First-principles data

formula, system, method, remark, result
amorphous SiO2 with 4.1 OH per nm², "reaction O-H* + SiH3Me → O-SiH2Me* + H2 (first ligand exchange), 1.45 nm² cell", transition-state theory on HSE06-D3(BJ)//r2SCAN+rVV10, r2SCAN+rVV10 missed its lab check on barriers; one patch of a glass that a learned potential made, "log10 of the rate constant of crossing the barrier in s⁻¹ (from the adsorbed state, 300 °C) -2.1; log10 of the rate constant of crossing the barrier in s⁻¹ (from the adsorbed state, 400 °C) -0.1"
Si(111) with one H on each top Si atom, "etch step (*Si)Ge(OH)3 → *Si(OH) + Ge(OH)2(g) (Ge(OH)2 leaving), 1.15 nm² cell", transition-state theory on r2SCAN+rVV10, this method missed its lab check on barriers, log10 of the rate constant of crossing the barrier in s⁻¹ (25 °C) -5.6; log10 of the rate constant of crossing the barrier in s⁻¹ (250 °C) 2.1; log10 of the rate constant of crossing the barrier in s⁻¹ (600 °C) 6.2
otherwise clean adatom-reconstructed Si(111)-2×2 surface, "reaction Cl* + H* → HCl(g) (recombinative desorption) at an adatom and the nearest rest atom (Si-Cl and Ge-H), 1.54 nm² cell", transition-state theory on HSE06-D3(BJ)//r2SCAN+rVV10, r2SCAN+rVV10 missed its lab check on barriers; the products lie above the transition state, log10 of the rate constant of crossing the barrier in s⁻¹ (400 °C) -1.5; log10 of the rate constant of crossing the barrier in s⁻¹ (600 °C) 2.0; log10 of the rate constant of crossing the barrier in s⁻¹ (800 °C) 4.2; log10 of the rate constant of crossing the barrier in s⁻¹ (1000 °C) 5.6